DFT results

Crystal & Symmetry & System & Method & Remark & Result \\
\hline
diamond-cubic Ge & Fd-3m & B–S complex ($\mathrm{B_{Ge}}$–$\mathrm{S_{Ge}}$) & r²SCAN & - & ΔE relative to the closest pair (lowest found, q = +1, d = 4.01 Å) -0.12 eV; ΔE relative to the closest pair (lowest found, q = +1, d = 4.71 Å) -0.06 eV; ΔE relative to the closest pair (lowest found, q = +1, d = 5.68 Å) 0.02 eV \\
Si-I & - & B–S complex ($\mathrm{B_{Si}}$–$\mathrm{S_{Si}}$) & r²SCAN & - & ΔE relative to the closest pair (lowest found, q = +1, d = 3.85 Å) 0.00 eV; ΔE relative to the closest pair (lowest found, q = +1, d = 4.52 Å) 0.13 eV; ΔE relative to the closest pair (lowest found, q = +1, d = 5.45 Å) 0.22 eV \\
monoclinic HfO2 & P21/c & Al on Hf's site next to F on O's site & r²SCAN & - & ΔE relative to the closest pair (lowest found, q = 0, d = 3.57 Å) 0.49 eV; ΔE relative to the closest pair (lowest found, q = 0, d = 3.73 Å) 0.50 eV; ΔE relative to the closest pair (lowest found, q = 0, d = 3.92 Å) 0.46 eV; ΔE relative to the closest pair (lowest found, q = 0, d = 4.28 Å) 0.42 eV; ΔE relative to the closest pair (lowest found, q = 0, d = 4.52 Å) 0.46 eV; ΔE relative to the closest pair (lowest found, q = 0, d = 4.77 Å) 0.47 eV \\
zinc-blende InP & F-43m & N on P's site next to N on P's site & r²SCAN & - & ΔE relative to the closest pair (lowest found, q = 0, d = 5.91 Å) -0.11 eV \\
beta-Ga$_2$O$_3$ & C2/m & C–Cl complex ($\mathrm{C_{O}}$–$\mathrm{Cl_{O}}$) & r²SCAN & - & ΔE relative to the closest pair (lowest found, q = -1, d = 4.01 Å) 0.59 eV; ΔE relative to the closest pair (lowest found, q = -1, d = 4.41 Å) 0.76 eV \\
monoclinic ZrO$_2$ & P2$_1$/c & Ca–Ca complex ($\mathrm{Ca_{Zr}}$–$\mathrm{Ca_{Zr}}$) & r²SCAN & - & ΔE relative to the closest pair (lowest found, q = -4, d = 4.56 Å) -0.19 eV \\
wurtzite ZnO & - & N–S complex ($\mathrm{N_{O}}$–$\mathrm{S_{O}}$) & r²SCAN & N_O–S_O can rearrange into a lower defect & ΔE relative to the closest pair (lowest found, q = -1, d = 4.56 Å) -0.02 eV \\
cubic BAs & - & Be–Si complex ($\mathrm{Be_{B}}$–$\mathrm{Si_{B}}$) & r²SCAN & - & ΔE relative to the closest pair (lowest found, q = 0, d = 4.78 Å) 0.15 eV \\
wurtzite AlN & P6$_3$mc & Ca–Sc complex ($\mathrm{Ca_{Al}}$–$\mathrm{Sc_{Al}}$) & r²SCAN & - & ΔE relative to the closest pair (lowest found, q = -1, d = 4.37 Å) -0.04 eV \\
periclase (MgO) & - & N–Na complex ($\mathrm{N_{O}}$–$\mathrm{Na_{Mg}}$) & r²SCAN & - & ΔE relative to the closest pair (lowest found, q = -2, d = 3.64 Å) -0.59 eV; ΔE relative to the closest pair (lowest found, q = -2, d = 4.7 Å) -0.59 eV \\
2H-MoS$_2$ & - & Cl–vacancy complex ($\mathrm{Cl_{S}}$–$\mathrm{Va_{S}}$) & r²SCAN & Cl_S–v_S(+1) has its parts in two layers & ΔE relative to the closest pair (lowest found, q = +1, d = 4.44 Å) 0.05 eV; ΔE relative to the closest pair (lowest found, q = +1, d = 4.77 Å) 0.02 eV \\
zinc-blende GaAs & F-43m & As–vacancy complex ($\mathrm{As_{Ga}}$–$\mathrm{Va_{Ga}}$) & r²SCAN & As_Ga–v_Ga can rearrange into a lower defect & ΔE relative to the closest pair (lowest found, q = -1, d = 5.67 Å) 0.51 eV \\
4H-SiC & - & pair made of a S dopant on a C site and a vanadium dopant on a Si site & r²SCAN & - & ΔE relative to the closest pair (lowest found, q = +3, d = 3.15 Å) 0.81 eV; ΔE relative to the closest pair (lowest found, q = +3, d = 3.61 Å) 0.76 eV; ΔE relative to the closest pair (lowest found, q = +3, d = 4.4 Å) 0.66 eV \\
tungstenite (WS$_2$) & P6$_3$/mmc & N–O complex ($\mathrm{N_{S}}$–$\mathrm{O_{S}}$) & r²SCAN & - & ΔE relative to the closest pair (lowest found, q = -1, d = 4.44 Å) 0.09 eV; ΔE relative to the closest pair (lowest found, q = -1, d = 4.74 Å) 0.12 eV \\
cubic GaP & - & S–Zn complex ($\mathrm{S_{P}}$–$\mathrm{Zn_{Ga}}$) & r²SCAN & - & ΔE relative to the closest pair (lowest found, q = 0, d = 4.52 Å) 0.32 eV \\
wurtzite GaN & P63mc & As on N's site next to Si on Ga's site & r²SCAN & - & ΔE relative to the closest pair (lowest found, q = +1, d = 3.23 Å) 0.25 eV; ΔE relative to the closest pair (lowest found, q = +1, d = 3.73 Å) 0.03 eV; ΔE relative to the closest pair (lowest found, q = +1, d = 3.74 Å) -0.03 eV; ΔE relative to the closest pair (lowest found, q = +1, d = 4.54 Å) -0.15 eV \\